Calculated properties

- unsupported (100) nanosheet comprising 6 cationic layers of antipolar Pbca-Hf0.5Zr0.5O2, indexing cell 10.0 × 5.2 × 5.1 Å, alternate-plane Hf/Zr order, substitution per face: 2 × (2 F for one O) per 27 Å²: r2SCAN+rVV10 (remark: the same calculation in HSE06 missed its lab check; the k-mesh can miss a band edge) ionisation energy (from the bulk band edge, mean of both faces) 7.97 eV
- free-standing (111) slab of polar orthorhombic (Pca21) ZrO2 with 5 cation layers, polar axis ∥ c, surface O-to-F exchange (2 F per O) at a coverage of 4 exchanged O per 46 Å² on each face: r2SCAN+rVV10 (remark: the same calculation in HSE06 missed its lab check; the k-mesh can miss a band edge) ionisation energy (from the bulk band edge, polarization's positive face) 8.53 eV, ionisation energy (from the bulk band edge, polarization's negative face) 9.22 eV
- free-standing (101) slab of tetragonal (P42/nmc) HfO2 with 3 cation layers, Miller indices refer to a 3.6 × 3.6 × 5.2 Å cell, 4 O per 45 Å² cell on each surface replaced by 2 F each: r2SCAN+rVV10 (remark: the same calculation in HSE06 missed its lab check; it may have no barrier to the lower form; only metastable; the k-mesh can miss a band edge) ionisation energy (from the bulk band edge, mean of both faces) 10.56 eV